DFT results

compound; symmetry; system; functional; result
Cd2ZnHg3S3Se3; Cm, no. 8; -; DFT-PBEsol; volume 25.8 Å^3/atom
HfRh2Ga; P4/mmm, no. 123; -; r2SCAN+SOC; DOS within ~0.4 eV of E_F 0.447 states/eV per atom
MgBeSe2; Cm, no. 8; (010) surface, 3.8 Å film; r2SCAN+D3(BJ)-ATM; surface energy σ 0.46 J/m²
ReO2F3; P21/c; W substituting for Re, 1 in 8; rVV10; "calculated largest E_g near the Fermi energy 2.567 eV; calculated highest occupied to lowest unoccupied eigenvalue gap 0.915 eV"
TaMoS3Te; Pm, no. 6; neutral Ta monovacancy (4-fold site), 24-atom cell; rev-vdW-DF2; DOS within ~0.4 eV of E_F 0.245 states/eV per atom
KNaZn3O4; Cm, no. 8; neutral O monovacancy (next to 3 Zn), 27-atom cell, from the pure elements; DFT-r2SCAN; formation energy 4.02 eV
Sc4CrCuC4; Cm, no. 8; -; DFT-PBEsol; mixing energy relative to Sc2CuC2 and Sc2CrC2 in the C2/m structure -59.75 meV per atom
Mo3Si4Ge2; C2, no. 5; -; DFT-HSE06; median photon energy hν for optical transitions 3.491 eV